According to DFT (r2SCAN), HfAlScMgO6 (R3) (with the lattice vectors of MgAlGaHfO6) has a modulus of rigidity (Hill average) of 107.3 GPa, an E_VRH of 280.8 GPa, a single-crystal elastic constant C11 of 425.8 GPa, a single-crystal elastic constant C12 of 203.0 GPa and a single-crystal elastic constant C13 of 162.8 GPa.
According to MACE-MPA-0 (machine-learned potential), BiNdSbO4Br (I4/mmm) has a modulus of rigidity (Hill average) of 27.83 GPa, an E_VRH of 74.40 GPa, a single-crystal elastic constant C11 of 199.1 GPa, a single-crystal elastic constant C12 of 51.22 GPa, a single-crystal elastic constant C13 of 37.12 GPa and a single-crystal elastic constant C33 of 88.72 GPa.
According to DFT (r2SCAN), Zn2GeSiP4 (I-4) has a theoretical band gap of 1.41 eV.
At the SG4 level, MgHg3S4 (C2/m) (remark: doubtful) shows an average electron effective mass of 0.44 m₀.
According to r2SCAN+D3(BJ), Te2Se (R3m) (P = 0.5 GPa) has a theoretical band gap of 0.57 eV.
At the TASK level, La2CF2 (R-3m) shows an average electron effective mass of 0.63 m₀.
According to PBEsol+DMFT, CoSmSi (P4/nmm) has a maximum dynamically screened moment of a d shell in the paramagnetic state of 0.197 μB, a maximum equal-time d-shell moment of 1.392 μB and a mass enhancement m*/m of 1.208.
According to DFT (r2SCAN), AuNb8 (I4/mmm) (-2% equibiaxial strain in (001)) has an average DOS within approximately ±0.2 eV of the Fermi level of 0.849 states/eV per atom, a strain energy of 12.13 meV/atom and a half-trace of the in-plane stress tensor (compression negative) of -5.435 GPa.
At the rVV10 level, HfPd2Ge2 (I4/mmm) shows an average DOS within approximately ±0.2 eV of the Fermi level of 0.529 states/eV per atom.
According to hybrid DFT (HSE06), Mg5Na (P6/mmm) has an enthalpy of formation of 0.11 eV atom⁻¹.
According to DFT (r2SCAN), CuAg4Ba2Ge3 (P-4m2) (remark: doubtful) has an average DOS within approximately ±0.2 eV of the Fermi level of 0.404 states/eV per atom.
According to DFT (r2SCAN), LiYbAu2P2 (P-3m1) has an enthalpy of formation of -0.75 eV atom⁻¹.
At the DFT (LDA) level, D019 InNi3 (ε_[0001] = -2.4%, uniaxial) shows a magnetic moment of 0.08 μB per atom.
According to BEEF-vdW, Sc8Si2N2Se3S (C2/m) has an enthalpy of formation of -1.34 eV atom⁻¹.
According to rMS-RPBEl, BaSr2AlO4F (I4/mcm) (-0.8% biaxial strain in the (110) plane) has a theoretical band gap of 4.94 eV.
At the DFT (PBEsol) level, MoPt2Cd (P4/mmm) shows an average DOS within approximately ±0.4 eV of the Fermi level of 0.550 states/eV per atom.
According to DFT (PBEsol), CuLuCaS3 (Cmcm) has an average electron effective mass of 0.73 m₀.
According to sX-LDA, MgIn2HfN4 (P2/m) has a theoretical lowest direct bandgap of 2.708 eV and a median of the energy distribution of optical transitions of 6.482 eV.
According to hybrid DFT (HSE06), L12 SnPt3 (ε_[111] = -1%, uniaxial) has a theoretical band gap of 0.00 eV.
According to Hartree-Fock, BiSb3S2Se2Te2 (Pm) (ε_[100] = -3.6%, uniaxial) has a theoretical band gap of 4.52 eV.
According to WC, Nb5B6 (Cmmm) has an average DOS within approximately ±0.4 eV of the Fermi level of 0.288 states/eV per atom.
According to SOGGA, InGa5P2Sb4 (P3m1) has a mean atomic volume of 26.2 A^3/atom.
According to DFT (PBEsol), RbClF (I4/mmm) has a minimum optical phonon frequency ω_min at the Γ point (imaginary modes negative) of 45.44 cm^-1, a ⟨ε_∞⟩ of 2.679, an orientationally averaged refractive index in the long-wavelength limit of 1.637 and an optical anisotropy Δn (n_e − n_o) of 0.449.
At the MS2 level, RhRuTi4 (P4/mmm) shows an average DOS within approximately ±0.2 eV of the Fermi level of 0.728 states/eV per atom.